r²SCAN gives Au₄SnSb₃ (space group Pm3̄m) a plasma frequency of 9.11 eV, an rms Fermi velocity ⟨v_F²⟩^(1/2) of 13.2 ×10⁵ m/s and a ρ·λ of 8.10 ×10⁻¹⁶ Ω m².

r²SCAN predicts that Ir₂ZnGe (space group P4/mmm) has a plasma frequency of 4.83 eV, an rms Fermi velocity ⟨v_F²⟩^(1/2) of 6.19 ×10⁵ m/s, a ρ·λ of 17.9 ×10⁻¹⁶ Ω m², a ħω_p,min of 4.35 eV, a Drude plasma energy (maximum over directions) of 5.05 eV and an electrical resistivity times electron mean free path (ρ·λ) for transport along the best axis of 15.9 ×10⁻¹⁶ Ω m².

r²SCAN predicts that Sc6Fe2Sn (space group Immm) has a plasma frequency of 1.62 eV, an rms Fermi velocity ⟨v_F²⟩^(1/2) of 1.68 ×10⁵ m/s, a ρ·λ of 35.3 ×10⁻¹⁶ Ω m², a ħω_p,min of 1.20 eV, a Drude plasma energy (maximum over directions) of 2.02 eV and an electrical resistivity times electron mean free path (ρ·λ) for transport along the best axis of 23.1 ×10⁻¹⁶ Ω m².

r²SCAN predicts that Fe₈Co₂Ge (space group C2/m) has a plasma frequency of 4.67 eV, an rms Fermi velocity ⟨v_F²⟩^(1/2) of 4.54 ×10⁵ m/s, a ρ·λ of 13.4 ×10⁻¹⁶ Ω m², a ħω_p,min of 4.59 eV, a Drude plasma energy (maximum over directions) of 4.78 eV and an electrical resistivity times electron mean free path (ρ·λ) for transport along the best axis of 12.4 ×10⁻¹⁶ Ω m².

r²SCAN predicts that CaYAuSi₃ (space group Fmmm) has a plasma frequency of 3.42 eV, an rms Fermi velocity ⟨v_F²⟩^(1/2) of 4.88 ×10⁵ m/s, a ρ·λ of 21.6 ×10⁻¹⁶ Ω m², a ħω_p,min of 3.01 eV, a Drude plasma energy (maximum over directions) of 3.83 eV and an electrical resistivity times electron mean free path (ρ·λ) for transport along the best axis of 17.4 ×10⁻¹⁶ Ω m².

r²SCAN predicts that Ca₂Ag₃Ge₂ (space group C2/m) has a plasma frequency of 3.41 eV, an rms Fermi velocity ⟨v_F²⟩^(1/2) of 5.81 ×10⁵ m/s, a ρ·λ of 26.7 ×10⁻¹⁶ Ω m², a ħω_p,min of 2.30 eV, a Drude plasma energy (maximum over directions) of 3.87 eV and an electrical resistivity times electron mean free path (ρ·λ) for transport along the best axis of 20.5 ×10⁻¹⁶ Ω m².

r²SCAN gives ScPd7As2 (space group I4/mmm) a plasma frequency of 3.99 eV, an rms Fermi velocity ⟨v_F²⟩^(1/2) of 5.01 ×10⁵ m/s, a ρ·λ of 18.1 ×10⁻¹⁶ Ω m², a ħω_p,min of 3.81 eV, a Drude plasma energy (maximum over directions) of 4.07 eV and an electrical resistivity times electron mean free path (ρ·λ) for transport along the best axis of 16.3 ×10⁻¹⁶ Ω m².

r²SCAN predicts that NdMg2Ni9 (space group R-3m) has a plasma frequency of 3.28 eV, an rms Fermi velocity ⟨v_F²⟩^(1/2) of 2.85 ×10⁵ m/s, a ρ·λ of 14.9 ×10⁻¹⁶ Ω m², a ħω_p,min of 2.97 eV, a Drude plasma energy (maximum over directions) of 3.43 eV and an electrical resistivity times electron mean free path (ρ·λ) for transport along the best axis of 13.9 ×10⁻¹⁶ Ω m².

r²SCAN gives La₂Pt₃Au₄ (space group Fmmm) a plasma frequency of 3.04 eV, an rms Fermi velocity ⟨v_F²⟩^(1/2) of 4.17 ×10⁵ m/s, a ρ·λ of 24.0 ×10⁻¹⁶ Ω m², a ħω_p,min of 2.96 eV, a Drude plasma energy (maximum over directions) of 3.12 eV and an electrical resistivity times electron mean free path (ρ·λ) for transport along the best axis of 22.7 ×10⁻¹⁶ Ω m².

r²SCAN+U predicts that RbV3F9 (space group P6/mmm) has a plasma frequency of 1.16 eV, an rms Fermi velocity ⟨v_F²⟩^(1/2) of 1.54 ×10⁵ m/s, a ρ·λ of 65.2 ×10⁻¹⁶ Ω m², a ħω_p,min of 0.65 eV, a Drude plasma energy (maximum over directions) of 1.78 eV and an electrical resistivity times electron mean free path (ρ·λ) for transport along the best axis of 28.5 ×10⁻¹⁶ Ω m².

r²SCAN gives Ba₂Rh₄SnSb₃ (space group P4̄m2) a plasma frequency of 3.64 eV, an rms Fermi velocity ⟨v_F²⟩^(1/2) of 4.53 ×10⁵ m/s, a ρ·λ of 17.7 ×10⁻¹⁶ Ω m², a ħω_p,min of 2.50 eV, a Drude plasma energy (maximum over directions) of 4.10 eV and an electrical resistivity times electron mean free path (ρ·λ) for transport along the best axis of 13.9 ×10⁻¹⁶ Ω m².

r²SCAN predicts that Zr2RuAl3 (space group P63/mmc) has a plasma frequency of 2.97 eV, an rms Fermi velocity ⟨v_F²⟩^(1/2) of 3.19 ×10⁵ m/s, a ρ·λ of 20.0 ×10⁻¹⁶ Ω m², a ħω_p,min of 2.17 eV, a Drude plasma energy (maximum over directions) of 4.13 eV and an electrical resistivity times electron mean free path (ρ·λ) for transport along the best axis of 11.6 ×10⁻¹⁶ Ω m².